First-principles data

r2SCAN+rVV10 run on C4H4N6 in Fdd2 finished: electrons per atom (filled shells, C 2p) = 2.8, band centre from the valence band top (filled shells, C 2p) = -4.33 eV, electrons per atom (filled shells, H 1s) = 0.7, band centre from the valence band top (filled shells, H 1s) = -6.04 eV, electrons per atom (filled shells, N 2p) = 3.1, band centre from the valence band top (filled shells, N 2p) = -4.11 eV
DFT (r2SCAN) run on CrMn4Al3 in P4/mmm finished: net magnetic moment = 0.00 μB/atom
DFT (r2SCAN) run on ordered Ta0.5Nb0.5Ge2 in C2/m, No. 12 finished: formation energy = -0.20 eV/atom
r2SCAN+rVV10 run on Tl2OsCl4F2 in C2/m, No. 12 finished: field gradient Vzz (Tl) = -4.62 ×10²¹ V/m², field gradient's asymmetry (Tl) = 0.72, field gradient Vzz (Cl) = 16.5 ×10²¹ V/m², field gradient's asymmetry (Cl) = 0.16, quadrupole coupling size (Cl) = 32.5 MHz, highest NQR line (Cl) = 16.3 MHz
DFT (r2SCAN) run on SnSbF6 in Fm-3m, No. 225 finished: wavelength (dip in reflectance) = 670 nm, reflectance (dip in reflectance) = 0.0 %
DFT (r2SCAN) run on LaAgCu2F8 in I-4 finished: hole mass (in the ab plane) = 5.6 m_e
DFT (r2SCAN) run on Lu3TaO7 in P-1, No. 2 finished: energy above hull = 8 meV/atom, cohesive energy = 7.38 eV/atom, density = 9.72 g/cm³, formation energy with spin-orbit coupling = -3.664 eV/atom
r2SCAN+rVV10 run on HgCd2Te3 in Cc, No. 9 finished: bulk modulus = 43 GPa
DFT (r2SCAN) run on Ca6BiO8 in Fm-3m, No. 225 finished: colour CIELAB (L*) = 40, colour CIELAB (a*) = 0.00, colour CIELAB (b*) = -7, colour CIELAB (C*) = 7
r2SCAN+rVV10 run on AgBr5 in P2_1/m, No. 11 finished: hole mass (along b) = 0.97 m_e, hole mass (along a) = 1.0 m_e, hole mass (normal to the ab plane) = 17 m_e
DFT (r2SCAN) run on Sc2OsPt in Fm-3m finished: formation energy = -0.91 eV/atom
DFT (r2SCAN) run on Rb3Hg2F9 in P-3m1 finished: mean Bader charge (Rb) = 0.92 e, mean Bader charge (Hg) = 1.54 e, mean Bader charge (F) = -0.65 e
DFT (r2SCAN) run on La3SnC in P-1 finished: states at the Fermi level per eV per atom of its element (La 5d) = 0.80, states at the Fermi level per eV per atom of its element (La 4f) = 0.088, states at the Fermi level per eV per atom of its element (Sn 5s) = 0.011, states at the Fermi level per eV per atom of its element (Sn 5p) = 0.23, states at the Fermi level per eV per atom of its element (C 2p) = 0.10
hybrid DFT (HSE06) run on BiFe2Si2O9 in P1 finished: calculated least direct gap = 2.28 eV, calculated band gap with spin-orbit coupling = 2.12 eV
DFT (r2SCAN) run on Sc4Mo2Sn3C3 in C2/c, No. 15 finished: formation energy = -0.61 eV/atom
DFT (r2SCAN) run on Pd6Sn2As in P-62m, 119Sn Mössbauer spectrum finished: isomer shift against CaSnO3 or SnO2 (Sn) = 1.63 mm/s, quadrupole splitting (Sn) = -1.03 mm/s, field gradient Vzz (Sn) = 12.5 ×10²¹ V/m², field gradient's asymmetry (Sn) = 0.00
DFT (r2SCAN) run on Sc6CoBi2 in P-62m (remark: metallic, and in good metals electrons carry most of the heat) finished: bulk over shear modulus = 1.68, longitudinal sound speed = 4.63 km/s, transverse sound speed = 2.67 km/s, mean sound speed = 2.96 km/s, Debye temperature = 311 K, minimum lattice thermal conductivity = 0.69 W/(m K)
r2SCAN+U run on LiAc2MoO6 in P21/c finished: mean Bader charge (Li) = 0.91 e, mean Bader charge (Ac) = 2.29 e, mean Bader charge (Mo) = 2.58 e, mean Bader charge (O) = -1.34 e
DFT (r2SCAN) run on Sr2Pd4Bi3As in P-4m2, No. 115 finished: electrons per atom (filled shells, As 4s) = 1.8, band centre from the Fermi level (filled shells, As 4s) = -10.77 eV, electrons per atom (filled shells, As 4p) = 3.8, band centre from the Fermi level (filled shells, As 4p) = -3.11 eV
r2SCAN+rVV10 run on PdSiTe3 in C2/m, No. 12 finished: distance to the next valence band = 0.17 eV
r2SCAN shifted to the HSE06 gap run on Lu6NpO12 in R-3, No. 148 finished: refractive index at long wavelengths = 2.04, electronic permittivity = 4.17, refractive index at 589 nm = 2.09, birefringence at long wavelengths = 0.045, birefringence at 589 nm = 0.048, Abbe number = 31
DFT (r2SCAN) run on ScZrGe2 in Amm2, No. 38 finished: quadrupole coupling size (Zr) = 3.14 MHz, highest NQR line (Zr) = 0.843 MHz
DFT (r2SCAN) run on Ba2LaPuO6 in P2_1/c, No. 14 finished: energy above hull = 0.0 meV/atom, cohesive energy = 6.13 eV/atom, density = 7.19 g/cm³, formation energy with spin-orbit coupling = -3.338 eV/atom
DFT (r2SCAN) run on MgTiRuIr in F-43m, No. 216 finished: mean Bader basin volume (Mg) = 4.7 Å³, mean Bader basin volume (Ti) = 9.0 Å³, mean Bader basin volume (Ru) = 20.2 Å³, mean Bader basin volume (Ir) = 24.1 Å³